{"compound": "insertion MoCl₅(g) + SiH₂(g) → Mo(SiH₂Cl)Cl₄(g)", "method": "collision theory for hard spheres 5 Å across", "remark": "not checked against measurements; no saddle was found, and the real rate may be far lower; may be far slower at low pressure", "log10 of an upper bound on the high-pressure-limit rate coefficient in cm³ molecule⁻¹ s⁻¹ at 100 °C": -9.4, "log10 of an upper bound on the high-pressure-limit rate coefficient in cm³ molecule⁻¹ s⁻¹ at 200 °C": -9.3, "log10 of an upper bound on the high-pressure-limit rate coefficient in cm³ molecule⁻¹ s⁻¹ at 300 °C": -9.3, "log10 of an upper bound on the high-pressure-limit rate coefficient in cm³ molecule⁻¹ s⁻¹ at 400 °C": -9.2}
{"compound": "ZrO₂:Al,Sc (P21/c monoclinic), Al on 3.12% and Sc on 3.12% of cation sites, compensating vacancies on 1.56% of O sites", "system": "stress-free, one quasi-random Zr30AlScO63 cell", "method": "r2SCAN+rVV10", "average Bader charge per Al atom [e]": 2.59, "average Bader charge per Zr atom [e]": 2.68, "average Bader charge per Sc atom [e]": 2.12, "average Bader charge per O atom [e]": -1.35}
{"compound": "m-ZrO₂", "system": "nearest-neighbor Oᵢ–Oᵢ pair, charge +1, spin 1/2, about C1 symmetry, nucleus: O with 1 O at 1.45 Å and 3 Zr at 2.14 to 2.37 Å, part of the defect, 3.83 Å from the atom with the most spin", "method": "DD-PBE0 on HSE06 geometries", "¹⁷O isotropic hyperfine coupling constant [MHz]": 0.58, "¹⁷O anisotropic HFCC A_aniso (A∥ = A_iso + 2A_aniso) [MHz]": -0.16, "¹⁷O CQ [MHz]": -17.3, "local spin population from Voronoi analysis [electrons]": -0.001}
{"compound": "pristine Ru(0001)", "system": "reaction MeSH → CH3S* + H* (MeSH = methanethiol), 1.01 nm² cell", "method": "r2SCAN+rVV10", "remark": "this method missed its lab check on barriers", "reaction barrier from the adsorbed state [eV]": 0.17, "transition-state energy relative to the separated reactants [eV]": -1.63}
{"compound": "WSi₂", "space_group": "I4/mmm", "system": "tantalum diffusing by the vacancy mechanism, on W's site, paired with a vacancy of W", "method": "r²SCAN", "remark": "not checked against measurements; may not be converged with the cell's size; a structure wasn't relaxed in its final electronic state", "solute–vacancy binding enthalpy at 0 K (positive when the pair is bound) [eV]": 0.03}
{"compound": "3C-SiC:As (F-43m, [As] = 1.5×10²¹ cm⁻³, 3.12% of C sites)", "system": "periodic array of neutral dopants, at the undoped r2SCAN lattice, no spin-orbit coupling", "method": "TASK on r2SCAN geometries", "remark": "not checked against measurements", "free-electron-to-donor ratio n/ND": 1}
{"compound": "bare Mo(110)", "system": "C atom (in C6H5S; bonded to H and 2 C, and to Mo of the surface; C-C 1.43 to 1.46 Å, C-surface Mo 2.23 Å; one of 2 alike) of reacted PhSH (split into C6H5S (on Mo) and H (on Mo)), coverage 0.89 per nm²", "method": "PBEsol ΔSCF on r2SCAN+rVV10 geometries", "remark": "not checked against measurements; other products may be lower", "core-level C 1s binding-energy shift (relative to C bonded to H and 2 C in gaseous PhSH, 1.39 and 1.39 Å from its heavy neighbours, after adding the adsorbate-free surface's work function) [eV]": -1.57}
{"compound": "wurtzite AlN with S replacing N at the 180° domain wall on (112̄0)", "system": "the armchair inversion boundary, charge +1, one defect per 107 Å² of wall, wall moving held flat", "method": "HSE06 on r2SCAN+rVV10 geometries", "remark": "not checked against measurements; uncorrected for its images' field, which can attract the wall", "energy barrier for the domain wall to step through the defect in the easier direction [eV]": 2.000, "activation energy of the single wall step that crosses the defect, taken in the harder direction [eV]": 2.000, "ΔE_barrier for the DW to pass the defect, overall, easier direction [eV]": 2.313, "overall activation energy for the domain wall to cross the defect, harder direction [eV]": 2.313}
{"compound": "elementary step CoCl₂* + SiCl₃* → CoCl* + SiCl₄* on Si-terminated CoSi₂(111)", "method": "RPBE//rev-vdW-DF2", "remark": "this method puts whole depositions too far uphill", "reaction energy with each species adsorbed separately [eV]": 0.28}
{"compound": "Si(100)(2×1) with two Cl atoms per dimer (one on each Si)", "system": "etch step (*Si)2(*SiCl)SiCl + H2O(g) → (*Si)2(*SiCl)Si(OH) + HCl(g) (H2O replacing Cl), 1.18 nm² cell", "method": "HSE06-D3(BJ)//r2SCAN+rVV10", "remark": "not checked against measurements", "E_ads = E(surface + reactant) − E(surface) − E(reactant) [eV]": -0.31, "energy of the separated products relative to the separated reactants [eV]": 0.24, "adsorbed product complex energy with respect to the isolated reactants [eV]": 0.23, "desorption energy of the gas-phase product [eV]": 0.02}
{"compound": "4H-SiC", "space_group": "P6₃mc", "system": "Ir_Si, 4H polytype, hexagonal (h) Si site, charge +1, no free-carrier scattering, 1e20 defects/cm³, averaged over directions", "method": "r2SCAN + T-matrix and Boltzmann transport", "remark": "this method missed its lab check on dopants that give free carriers; the defect's scattering is probably a little low", "lattice thermal conductivity (T = 300 K, boundary mean free path Λb = 20 nm) [W/(m·K)]": 25.7, "lattice thermal conductivity (T = 300 K, boundary mean free path Λb = 100 nm) [W/(m·K)]": 55.2, "lattice thermal conductivity (T = 300 K, boundary mean free path Λb = 1000 nm) [W/(m·K)]": 85.8}
{"compound": "a free-standing (11-20) film of 10 cation layers cut from wurtzite (P63mc) ZnO", "system": "with 1 H2O taken up on each face per 29 Å² cell", "method": "r2SCAN+rVV10", "remark": "not checked against measurements; sensitive to the arrangement of H", "magnitude of the vacuum-level offset between the two faces [eV]": 0.00, "ΔIP vs. bare film (bulk VBM reference, mean of both surfaces) [eV]": 0.09}
{"compound": "low-density amorphous structure of InGaZnO₄ at 5.24 grams per cubic centimetre", "system": "O atom (bonded to 1 In and 2 Ga; 2.78 Å from the defect) at an O vacancy holding two H (charge 0; as two H on metals; the missing O was bonded to 2 Ga and 1 Zn; nearest metals Ga at 1.7 Å, Ga at 1.9 Å, Zn at 3.4 Å, In at 3.9 Å and Ga at 4.1 Å)", "method": "LAK on r2SCAN geometries", "remark": "such values missed their lab check; a learned potential made the glass", "¹⁷O C_Q [MHz]": 5.34}
{"compound": "β-Si₃N₄", "system": "Siᵢ, charge +3, spin 1/2, about Cs symmetry, nucleus: N with 4 Si at 1.77 to 1.93 Å, 1.93 Å from the atom with the most spin, mean of 2 alike", "method": "PBEsol on HSE06 geometries", "¹⁴N isotropic hyperfine coupling constant [MHz]": 3.36, "axial part b of the ¹⁴N hyperfine interaction (A∥ = a_iso + 2b) [MHz]": 1.30, "quadrupolar coupling constant CQ for nitrogen-14 [MHz]": 0.70, "local spin population from Voronoi analysis [electrons]": 0.025}
{"compound": "indium gallium oxide (amorphous, 1 In per 5 Ga)", "system": "In atom (bonded to 6 O at 2.00 to 2.57 Å), defect-free, quenched sample 2", "method": "r²SCAN", "remark": "such values missed their lab check, which had only other elements; a learned potential made the glass", "¹¹⁵In NMR quadrupolar coupling parameter C_Q [MHz]": -429, "ηQ": 0.26}
{"compound": "Ag", "space_group": "Fm3̄m", "system": "in tension along [110], other stresses relaxed", "method": "r²SCAN", "strain perpendicular to both the pulling direction and [001] at 8.8% axial extension [%]": 1.1, "strain perpendicular to both the pulling direction and [001] at 10% axial extension [%]": 1.4}